Calculated properties

Task: estimate the rev-vdW-DF2 with HSE06 band edges result for Cd-site Pt (PtCd) in wurtzite cadmium(II) sulfide (P63mc) (each chemical potential set to the energy per atom of the pure element) (remark: not checked against measurements).
Answer: ΔHf (EF = E_VBM + Eg/2) 2.89 eV and lowest-formation-energy charge state at midgap 0.00 e

Q: What does PBEsol on HSE06 geometries give for N-site As next to interstitial H (As_{N}–H_{i}) in wurtzite gallium(III) nitride (P63mc) (charge 0, spin 1/2, about Cs symmetry, nucleus: N with 4 Ga at 1.90 to 1.96 Å, 1.96 Å from the atom with the most spin, mean of 2 alike) (remark: this charge is never the stable one; the sign means little, as η is near 1)?
A: The CQ(¹⁴N) is 0.81 MHz.

Task: estimate the HSE06 on r2SCAN geometries result for Si-site Bi at a perfect (undissociated) screw dislocation in cubic elemental silicon (Fd-3m) (Burgers vector 1/2⟨110⟩, line along ⟨110⟩, core structure: glide set, reconstructed with a double period, one defect per 15.4 Å of line) (remark: the same calculation in r2SCAN missed its lab check).
Answer: defect–dislocation binding energy for q = +1, positive for attraction 0.39 eV

Q: What does r2SCAN give for an O atom (bonded to 3 In; 3.07 Å from the defect) at an O vacancy (charge 0; the missing O was bonded to 1 In and 2 Ga; nearest metals In at 1.5 Å, Ga at 1.9 Å, In at 3.2 Å, Ga at 3.2 Å and Ga at 3.4 Å) in In-Ga-O in the amorphous phase (In:Ga at. ratio 2:1) (remark: such values missed their lab check; a learned potential made the glass; includes a lasting rearrangement of the glass)?
A: The nuclear quadrupole coupling constant C_Q of ¹⁷O is 4.41 MHz and the quadrupolar asymmetry parameter ηQ is 0.22.

Task: estimate the r2SCAN ΔSCF on r2SCAN+rVV10 geometries result for a C atom (bonded to 3 H and Si; one of 2 alike) of intact adsorbed SiMe2Cl2 on adsorbate-free Rh (111) facet (at a coverage of 1.01/nm²) (remark: its lab check passed, but had no case like this; at best metastable, as a reacted form is lower; the hole is probably overscreened in this small cell).
Answer: C 1s binding energy (referenced to the Fermi level, calibrated to one measured line) 284.61 eV

Task: estimate the harmonic transition-state theory on rev-vdW-DF2 result for SiH3Cl(ads) → SiH2Cl(ads) + H(ads) on NbSi2(10-12) (Si termination, F precoverage 16.3 nm⁻²) (1.53 nm² surface supercell) (remark: this method missed its lab check on clean surfaces' barriers; the surface itself rearranges; an adsorbed state may be short-lived; the layer rearranges into a higher form than its reference, and a lower one may exist; the layer has a lower arrangement that the search missed; the layer rearranges into a lower form than its reference; may include a further rebuilding of the surface; only an estimate, as no saddle converged; may be too fast, as any rise to the separated fragments isn't counted).
Answer: log10(k_rev/s⁻¹) at 300 °C, per site at unit coverages 9.7

Task: estimate the HSE06 on r2SCAN geometries result for an In atom (bonded to 5 O; to 6 O without the defect; 2.49 Å from the defect) at an O vacancy (charge 0; the missing O was bonded to 2 In and 1 Ga; nearest metals Ga at 1.5 Å, In at 2.4 Å, In at 2.5 Å, Zn at 2.9 Å and Ga at 2.9 Å) in non-crystalline In–Ga–Zn oxide with [In]:[Ga]:[Zn] = 2:3:1 (remark: such values missed their lab check, which had only other elements; a learned potential made the glass).
Answer: ¹¹⁵In NQCC (C_Q) 154 MHz

Q: What does HSE06 give for Co on Ti's site in Pb2ZrTiO6 (R3m) (remark: less sure for a partly filled d or f shell; the host's gap is unsure; this method missed its lab check)?
A: The (-1/+3) charge transition level above the VBM is 0.31 eV, the (-1/+3) charge transition level below the CBM is 3.61 eV, the (-2/-1) charge transition level above the VBM is 1.38 eV and the (-2/-1) charge transition level below the CBM is 2.54 eV.

Task: estimate the r2SCAN ΔSCF on r2SCAN+rVV10 geometries result for a surface O atom (bonded to H and Ga, and to Sn of the adsorbate; donating an H bond to O; 0.5 Å below the adsorbate-free surface's top heavy atom) beside the adsorbed product of the step O-Sn(NMe2)3* + H2O → O-Sn(NMe2)2(OH)* + HNMe2 (earlier: Sn(NMe2)4 binds at O-H and loses NMe2 as HNMe2) on hydroxylated β-Ga2O3(010) at a terminal OH coverage of 5.8 nm⁻² and a bridging OH coverage of 5.8 nm⁻² (at a coverage of 0.73/nm²) (remark: its lab check passed, but had no case like this; the product may have lower forms).
Answer: binding energy Eb of the oxygen 1s level with respect to the vacuum level of the surface without adsorbates (calibrated to one measured line) 536.82 eV, ΔBE(O 1s) vs. the substrate peak 1.08 eV, O 1s CLS in the initial-state approximation, relative to the substrate peak 0.49 eV and O 1s final-state shift vs. the substrate line 0.59 eV

Task: estimate the LAK on r2SCAN geometries result for an O atom (bonded to 2 In and 1 Ga; 3.09 Å from the defect) at interstitial H (charge -1; as a hydroxyl; nearest metals In at 2.6 Å, In at 2.6 Å, In at 2.7 Å, Ga at 3.1 Å and In at 3.1 Å) in non-crystalline In–Ga–Zn oxide with [In]:[Ga]:[Zn] = 4:1:1 (remark: such values missed their lab check; a learned potential made the glass; metals trap two of the electrons, and in HSE06 such forms are almost never as stable as charge +1; includes a lasting rearrangement of the glass).
Answer: nuclear quadrupole coupling constant C_Q of ¹⁷O 3.14 MHz

Task: estimate the ωB97M-V//ωB97X-D3(BJ) result for the gas-phase dissociative electron attachment e⁻ + VCl3(NEt2) → VCl2(NEt2)⁻ + Cl (remark: not checked against measurements).
Answer: 0 K thermochemical threshold energy 1.28 eV

Task: estimate the optB88-vdW//rev-vdW-DF2 result for dissociation of adsorbed AlHI2 into AlI2* and H* on Al-terminated Ni2Al3(10-11) (remark: this method puts whole depositions too far uphill).
Answer: reaction energy for separately adsorbed reactants and products 0.19 eV

Task: estimate the r2SCAN+rVV10 result for gallium-doped Hf0.75Zr0.25O2, monoclinic P21/c polymorph, 12.5% cation-site substitution, 3.12% of O sites vacant as compensation (zero stress, one Hf21Zr7Ga4O62 special quasirandom structure (SQS)) (remark: not checked against measurements).
Answer: mean optical dielectric constant 4.51

Q: What does r2SCAN give for a Zn atom (bonded to 5 O; 3.57 Å from the defect) at an O vacancy holding one H (charge -1; as H on metal; the missing O was bonded to 1 Ga and 2 Zn; nearest metals Zn at 1.5 Å, Zn at 2.1 Å, Ga at 2.7 Å, Ga at 2.9 Å and Ga at 3.4 Å) in Ga-Zn-O in the amorphous phase (Ga:Zn at. ratio 1:1) (remark: not checked against measurements; a learned potential made the glass; metals trap two of the electrons; without the cell's charged background, about 0.2 eV higher per unit of positive charge; with the core hole its sign may differ)?
A: The initial-state Zn 1s binding energy relative to the average for zinc in the defect-free film is -0.12 eV and the initial-state zinc 1s core-electron binding energy minus that of the same atom without the defect is 0.01 eV.

Task: estimate the HSE06-D3(BJ)//r2SCAN+rVV10 result for the ligand transfer F* + Hhfac → hfac* + HF, which hands hfac to a top Zr atom (originally bonded to 6 F) on ZrF4 (amorphous) (surface unit cell of 1.39 nm²) (remark: not checked against measurements; one site of one small amorphous model).
Answer: energy of adsorption before the reaction step (negative if bound) -1.00 eV, ΔE_rxn (separated reactants → adsorbed products, before desorption) -0.44 eV and overall reaction energy for the lowest-energy surface structure found, separated reactants to separated products -0.26 eV

Q: What does r2SCAN+rVV10 give for the etch step *Ru + *Br → RuBr(g) (the Ru is an adatom, and takes Br from the terrace) on Ru(10-10) with 1.1 Br per nm² on its terrace (0.92 nm² cell) (remark: another form of the site takes a further ligand with no barrier; its electronic state is in doubt; r2SCAN+rVV10's magnetism here may be an artefact)?
A: The zero-point-energy contribution to the activation barrier is -0.01 eV.